Calculated properties

According to ωB97M-V//ωB97X-D3(BJ), the gas-phase ligand exchange TaH3Cp2 + AlCl3 → TaH2Cp2Cl + AlHCl2 (remark: not checked against measurements; the saddle lies below the separated products) has a 298 K activation enthalpy for the singlet channel measured from the separated-reactant asymptote of 2.9 kJ mol⁻¹.
According to HISS, Ti on Hf's site next to interstitial N in monoclinic HfO2 (space group P21/c) (net spin 0 μB at charge -1 and 1 μB at charge -2, in a metastable form at charge -2) (remark: one charge is never the lowest (negative U); such values missed their lab check) has a vertical optical emission energy, conduction band to defect, charge -1 before capture of 0.99 eV and a vertical photoionization energy for electron emission from charge state -2 of 3.33 eV.
At the HSE06 on r2SCAN geometries level, an In atom (neighbours O at 2.08, 2.10, 2.15, 2.23, 2.25 and 2.43 Å; nearest metal Zn at 2.83 Å; 2.58 Å from the defect) at interstitial H (charge +1; as a hydroxyl; nearest metals In at 2.6 Å, Ga at 2.6 Å, In at 2.7 Å, In at 3.1 Å and In at 3.2 Å) in amorphous InGaZnO_x (In/Ga/Zn molar ratio 2/1/3) (remark: such values missed their lab check, which had only other elements; a learned potential made the glass; includes a lasting rearrangement of the glass) shows a C_Q(¹¹⁵In) of 265 MHz and an electric field gradient asymmetry parameter of 0.59.
At the ωB97M-V//r2SCAN+rVV10 level, MeOH adsorbed on bare diamond(100), with symmetric dimers (2×1) (molecular adsorbate, areal density 0.99 nm⁻²) (remark: the same calculation in r2SCAN+rVV10 missed its lab check; at best metastable, as a reacted form is lower in r2SCAN+rVV10) shows an adsorption energy (negative if bound) of -0.40 eV.
At the HSE06 on r2SCAN geometries level, an O atom (bonded to 1 In and 2 Ga at 1.83 to 2.11 Å) in amorphous ternary oxide containing indium and gallium in a mole ratio of 1 to 2 (melt-quench model no. 8, without defects) (remark: such values missed their lab check; a learned potential made the glass) shows a ¹⁷O quadrupole coupling C_Q (eQV_zz/h) of 5.24 MHz.
At the PBE0-D3(BJ) on r2SCAN+rVV10 geometries level, the reaction Si-C + HCl → Si-Cl + H-C of one molecule with one Si-C bond in H-containing amorphous SiOCN (11 at.% H, simulated as Si$_{40}$O$_{40}$N$_{18}$C$_{10}$H$_{14}$) (for one typical 1.88 Å Si–C bond, with the attacked Si bonded to 2 O, 1 N and 1 C, and the leaving C to 4 Si at 105°, 111° and 122° to the bond) (remark: the glass is a bond-switching model; the highest of 2 saddles; a higher saddle may lie on the way) shows a computed HOMO–LUMO gap of the transition-state cell at Γ of 5.29 eV.
According to r2SCAN meta-GGA, Nb solute in AlSc (space group Pm$\bar{3}$m) (rich limits from the elemental reference phases or the onset of spontaneous vacancy formation, neglecting secondary compound phases) (remark: this method missed its lab check; this route is in doubt) has a Q (V_Sc mechanism, equilibrium, Sc-rich, from the most stable site) of 4.56 eV, an equilibrium E$_a$ for Al-vacancy-assisted diffusion from the ground-state site, Sc-rich of 3.53 eV, an equilibrium E$_a$ for Sc-vacancy-assisted diffusion from the ground-state site, Al-rich of 1.77 eV and a Q (V_Al mechanism, equilibrium, Al-rich, from the most stable site) of 4.68 eV.
At the ωB97M-V/SMD//B3LYP-D4 with no outer waters level, the aqueous conversion of [Hg(NH2OH)(OH)(H2O)2]⁺ (distorted seesaw, singlet, ligand bound by 1 amine N, protonated at O on N) to [Hg(NH2OH)(OH)(H2O)]⁺ (T-shaped, singlet, ligand bound by 1 amine N, protonated at O on N) (balanced by liquid water; ligand, in any protonation state: hydroxylamine) (remark: not checked against measurements) shows a standard free energy change ΔG° at 25 °C of -0.8 kJ mol⁻¹.
At the LAK on r2SCAN geometries level, an O atom (bonded to 3 In and 1 Zn; 2.76 Å from the defect) at an O vacancy with one H 2.2 Å away (charge -1; as H on metal; the missing O was bonded to 2 Ga and 1 Zn; the metals nearest to the vacant site are Ga at 1.6 Å, Ga at 1.6 Å, Zn at 2.1 Å, Ga at 3.2 Å and Zn at 3.4 Å) in amorphous InGaZnO4 (cooled at 3 K/ps) (remark: such values missed their lab check; a learned potential made the glass; metals trap two of the electrons, and in HSE06 such forms are almost never as stable as charge +1) shows a ¹⁷O quadrupole coupling C_Q (eQV_zz/h) of -1.47 MHz.
According to optB88-vdW//rev-vdW-DF2, the reaction CH$_3$OH* → CH$_2$OH* + H* on Ru(10$\bar{1}$5) precovered with 2.2 TMM per nm² (1.35 nm² cell, tmm: trimethylenemethane) (remark: not checked against measurements; the layer rearranges into a lower form than its reference; the layer has a lower arrangement that the search missed; the search may have missed a lower arrangement of the layer) has a ΔE$_r$ (each adsorbed species calculated separately) of -0.16 eV.
According to r2SCAN ΔSCF on r2SCAN+rVV10 geometries, an N atom (in C6H14NSi; bonded to 2 C and Si) of reacted SiH3(NiPr2) (split into C6H14NSi (on Pd) and 3 × H (on Pd)) on clean Pd(111) surface (coverage = 0.95/nm2) (remark: not checked against measurements; other products may be lower) has a N 1s CLS (reference: N bonded to 2 C and Si in SiH$_3$(NiPr$_2$) gas, WF of the adsorbate-free surface added) of -0.39 eV, an initial-state part of the N 1s shift (relative to N bonded to 2 C and Si in gaseous SiH3(NiPr2), after adding the adsorbate-free surface's work function) of 1.92 eV and a final-state (screening) part of the N 1s shift (relative to N bonded to 2 C and Si in gaseous SiH3(NiPr2), after adding the adsorbate-free surface's work function) of -2.31 eV.
According to r2SCAN on HSE06 geometries, a pair made of N at the O position and an O vacancy in A-lanthanum sesquioxide (charge 0, spin 1/2, on the O site with 6 La at a mean 2.73 Å and the O site with 4 La at a mean 2.39 Å, about Cs symmetry, nucleus: N with 4 La at 2.33 to 2.41 Å, part of the defect, 4.62 Å from the atom with the most spin) (remark: in a test radical the isotropic part was over 25% off the all-electron value) has an isotropic ¹⁴N hfcc of 1.09 MHz and a dipolar hyperfine coupling T of ¹⁴N (A∥ = A$_{iso}$ + 2T) of 0.36 MHz.
According to DD-r2SCAN, a pair made of B at the Be position and Li at the Be position in wurtzite beryllium monoxide (lowest-energy configuration for each charge state) (remark: not checked against measurements) has a relaxation volume of the defect with charge 0 of 1.6 Å3, a rate of change of formation energy with (001) in-plane biaxial tensile strain at charge 0 of -56 meV/%, a lowest slope of formation energy vs. tensile strain among defect orientations, uniaxial stress along [100], charge 0 of -35 meV/% and a highest slope of formation energy vs. tensile strain among defect orientations, uniaxial stress along [100], charge 0 of -14 meV/%.
At the rev-vdW-DF2 level, Al(CH$_3$)$_3$ adsorbed on the mixed aluminum/rhodium-terminated (110) face of RhAl already covered with 3.0 CH$_2$CHCH$_2$ species per square nanometer (1.01 nm² of surface per periodic cell) shows a net adsorbate charge (Bader partitioning of the electron density) of 0.21 e, a work function change upon adsorption, ΔΦ of 0.20 eV and a top harmonic vibrational frequency of the adsorbed species of 3056 cm^-1.
At the r2SCAN ΔSCF on r2SCAN+rVV10 geometries level, a surface Ga atom (bonded to 3 O, and to O of the adsorbate; level with the adsorbate-free surface's top heavy atom; one of 2 alike) beside reacted H2O2 (split into O2 (on Ga) and 2 × H (on O)) on bare β-Ga2O3(010) (coverage 0.73 per nm²) (remark: its lab check passed, but had no case like this; the surface is metastable, as it has a lower form; other products may be lower) shows a ΔBE(Ga 2p3/2) vs. the substrate peak of 0.30 eV, an initial-state part of BE(Ga 2p3/2) − BE(substrate Ga 2p3/2) of 0.23 eV and a final-state (screening) contribution to the Ga 2p3/2 binding energy shift from the substrate line of 0.07 eV.
According to rev-vdW-DF2, an ordered monolayer of the phosphonic acid C8H19O3P (R-PO(OH)2 → RPO3H* + H*, R = octyl, H* on a surface anion) on uncoated rutile-phase SnO$_2$(110) (remark: not checked against measurements; sensitive to the slab's thickness; a small difference, which magnifies errors; at one density or more, a proton has passed between the heads, so the equation gives their average form; at one density or more, protons moved, so the layer isn't quite the equation's product) has a ΔE$_{rxn}$ per additional molecule for a coverage change from 2.33 to 3.11 nm⁻² (exothermic if negative) of -2.7 eV.